We ran r2SCAN+rVV10 on an isolated Al impurity in 1T-HfTe₂ [P-3m1, #164] (remark: it replaces Hf; with a chemical potential of -2.89 eV for the replaced atom) and found that its solution enthalpy referenced to the pure solute element is -0.75 eV.
When an isolated Ti impurity in La₃Ni₁₃B₂ [P6/mmm, #191] is calculated with r²SCAN (remark: it replaces La; with a chemical potential of -1.03 eV for the replaced atom), the solution enthalpy referenced to the pure solute element is -0.54 eV.
When an isolated Sn impurity in Ti₆O [P-31c, #163] is calculated with r²SCAN (remark: it replaces Ti; with a chemical potential of -0.03 eV for the replaced atom), the solution enthalpy referenced to the pure solute element is 0.16 eV.
When an isolated Fe impurity in Pt [Fm-3m, #225] is calculated with r²SCAN (remark: it replaces Pt), the solution enthalpy referenced to the pure solute element is -1.38 eV, the ΔH_sol at saturation is 0.14 eV, the volume change is -2.0 Å³ per solute atom and the solute magnetic moment is 3.6 Bohr magnetons.
When an isolated Si impurity in C1b MnAuSb is calculated with r²SCAN (remark: it replaces Sb; with a chemical potential of 0.0 eV for the replaced atom), the solution enthalpy referenced to the pure solute element is 0.02 eV.
We ran r²SCAN on an isolated As impurity in Hf₃Ge₂ [P4/mbm, #127] (remark: it replaces Ge; with a chemical potential of -1.13 eV for the replaced atom) and found that its solution enthalpy referenced to the pure solute element is -1.75 eV.
We ran r²SCAN on an isolated Sr impurity in ZrCuSiP [P4/nmm, #129] (remark: it replaces Zr; with a chemical potential of -2.56 eV for the replaced atom) and found that its solution enthalpy referenced to the pure solute element is -0.02 eV.
When a dilute Sn solute in Co2MnAl [Fm-3m] is calculated with r²SCAN (remark: it replaces Al; with a chemical potential of -1.0 eV for the replaced atom), the solution enthalpy referenced to the pure solute element is 0.14 eV.
When a dilute As solute in CaAg2Ge2 [I4/mmm] is calculated with r²SCAN (remark: it replaces Ge; with a chemical potential of -0.09 eV for the replaced atom), the solution enthalpy referenced to the pure solute element is -0.62 eV.
When an isolated Sr impurity in Pd₃Si [Pnma, #62] is calculated with r²SCAN (remark: it replaces Pd; with a chemical potential of -0.38 eV for the replaced atom), the solution enthalpy referenced to the pure solute element is 0.36 eV.
We ran r²SCAN on a dilute Sn solute in ZrTe [P-6m2] (remark: it replaces Te; with a chemical potential of -1.75 eV for the replaced atom) and found that its solution enthalpy referenced to the pure solute element is -0.23 eV.
We ran r²SCAN on an isolated In impurity in tetragonal W₅Si₃ (remark: it replaces Si; with a chemical potential of -0.47 eV for the replaced atom) and found that its solution enthalpy referenced to the pure solute element is 2.24 eV.
We ran r²SCAN on dilute B incorporated on the Si sublattice (B(Si)) in β-ZrSi [Cmcm, #63] (remark: with a chemical potential of -1.24 eV for the replaced atom) and found that its solution enthalpy referenced to the pure solute element is -0.44 eV.
When an isolated Cu impurity in hexagonal Mn₃Sn is calculated with r²SCAN (remark: it replaces Mn; with a chemical potential of 0.0 eV for the replaced atom), the solution enthalpy referenced to the pure solute element is 0.12 eV.
When an isolated Sn impurity in hexagonal Mn₃Ge [P6₃/mmc, #194] is calculated with r²SCAN (remark: it replaces Ge; with a chemical potential of -0.48 eV for the replaced atom), the solution enthalpy referenced to the pure solute element is 0.19 eV.
When a dilute Mn solute in BaNi9As5 [P63/mmc] is calculated with r²SCAN (remark: it replaces Ni; with a chemical potential of -0.41 eV for the replaced atom), the solution enthalpy referenced to the pure solute element is -0.25 eV.